Computed values

Calculations on Ag2MgScF7 (Imm2) with DFT-r2SCAN (remark: signs depend on the cell's orientation) yield a SHG tensor component d33 of 0.16 pm/V, a SHG tensor component d32 of 0.16 pm/V and a SHG tensor component d31 of 0.09 pm/V.
Calculations on Ba2Sn3O8 (C2/m) (at 600 K) with DFT-r2SCAN yield a lattice contribution to the thermal conductivity parallel to a of 2.6 W/m·K, a lattice thermal conductivity along [010] of 3.3 W/m·K and a κ_lat (c axis) of 4.0 W/m·K.
Calculations on Sm3Si6N11 (P4bm) with DFT-r2SCAN yield an average on-site IFC (Sm) of 195 N/m, an average on-site IFC (Si) of 583 N/m and an average on-site IFC (N) of 376 N/m.
Calculations on MgTeO4 (P21/c) (absolute temperature 600 K) with DFT-r2SCAN yield a percentage ratio of third-order to harmonic forces under classical thermal sampling of 18, a four-phonon percentage of the total scattering rate of heat-carrying phonons of 7 and a percentage contribution of tunneling to thermal conductivity of 5.
Calculations on free carriers (electrons) in luzonite-type In0.75Ga0.25As (P-43m) with HSE06 + spin-orbit coupling yield a thermoelectric power at 300 K and a carrier density of 1e+18 cm⁻³ of -104 μV/K and a thermoelectric power at 300 K and a carrier density of 1e+19 cm⁻³ of -34 μV/K.
Calculations on holes in NaLi2BP2O8 (P-1) with HSE06 + spin-orbit coupling yield a maximum PF/τ at 300 K of 6.4 ×10¹⁰ W/(m K² s), a maximum PF/τ at 600 K of 10 ×10¹⁰ W/(m K² s) and a maximum PF/τ at 900 K of 11 ×10¹⁰ W/(m K² s).
With DFT-r2SCAN, we obtain for La12Ni6Zn (Im-3) a superconducting energy gap of 0.78 meV, a spread in the pairing gap Δ of 31 %, a λL of 130 nm, a ξ of 32 nm, an electronic specific heat coefficient γ including electron-phonon enhancement of 80 mJ/(K² mol of formula units) and a spin-summed density of states at the Fermi energy of 0.85 per eV per atom.
Calculations on hexagonal SmH3 (P-3c1) with DFT-HSE06 yield an a-axis Seebeck coefficient αa (undoped, T = 300 K) of 58 μV/K, an a-axis Seebeck coefficient αa (undoped, T = 600 K) of 32 μV/K, an a-axis Seebeck coefficient αa (undoped, T = 900 K) of 22 μV/K, a thermopower S (undoped, c direction, 300 K) of 182 μV/K, a thermopower S (undoped, c direction, 600 K) of 106 μV/K and a thermopower S (undoped, c direction, 900 K) of 79 μV/K.
Calculations on free carriers (electrons) in ordered BaTe0.2S0.8 (C2/m) with HSE06 + spin-orbit coupling yield a maximum PF/τ at 300 K of 10 ×10¹⁰ W/(m K² s), a maximum PF/τ at 600 K of 29 ×10¹⁰ W/(m K² s) and a maximum PF/τ at 900 K of 49 ×10¹⁰ W/(m K² s).
With r2SCAN+rVV10, we obtain for Ta3SBr7 (Cm) (at 600 K) a lattice contribution to the thermal conductivity parallel to a of 2.9 W/m·K, a lattice thermal conductivity along [010] of 2.9 W/m·K and a κ_lat (c axis) of 1.7 W/m·K.
Calculations on holes in Mg6SiO8 (Fm-3m) with r2SCAN + spin-orbit coupling yield a thermoelectric power at 300 K and a carrier density of 1e+18 cm⁻³ of 808 μV/K, a thermoelectric power at 300 K and a carrier density of 1e+19 cm⁻³ of 609 μV/K, a thermoelectric power at 300 K and a carrier density of 1e+20 cm⁻³ of 411 μV/K and a thermoelectric power at 300 K and a carrier density of 1e+21 cm⁻³ of 216 μV/K.
With r2SCAN + spin-orbit coupling, we obtain for holes in MgHfO3 (R3c) a thermoelectric power at 600 K and a carrier density of 1e+18 cm⁻³ of 852 μV/K, a thermoelectric power at 600 K and a carrier density of 1e+19 cm⁻³ of 654 μV/K, a thermoelectric power at 600 K and a carrier density of 1e+20 cm⁻³ of 456 μV/K and a thermoelectric power at 600 K and a carrier density of 1e+21 cm⁻³ of 263 μV/K.
Calculations on AgCuPtO4 (C2/m) with DFT-r2SCAN yield an RMS atomic displacement (Pt, a axis, 298 K) of 0.068 Å, a square root of the b-axis mean-square displacement of Pt at 298 K of 0.056 Å, an rms vibrational amplitude of platinum in the c direction at 298 K of 0.070 Å, an RMS atomic displacement (O, a axis, 298 K) of 0.088 Å, a square root of the b-axis mean-square displacement of O at 298 K of 0.078 Å and an rms vibrational amplitude of oxygen in the c direction at 298 K of 0.085 Å.
Calculations on YBiCu2O2S2 (P4mm) with DFT-r2SCAN yield an rms vibrational amplitude of yttrium in the c direction at 298 K of 0.083 Å, an Y RMS displacement ⊥ c at 298 K of 0.076 Å, an rms vibrational amplitude of bismuth in the c direction at 298 K of 0.081 Å, a Bi RMS displacement ⊥ c at 298 K of 0.081 Å, an rms vibrational amplitude of copper in the c direction at 298 K of 0.142 Å and a Cu RMS displacement ⊥ c at 298 K of 0.143 Å.
With HSE06 + spin-orbit coupling, we obtain for AgCd2GaSe4 (I-42m) an intrinsic thermopower at 900 K of -598 μV/K.
Calculations on Ag2ZnSiO4 (Pc) with DFT-r2SCAN yield an ε(0) of 9.5.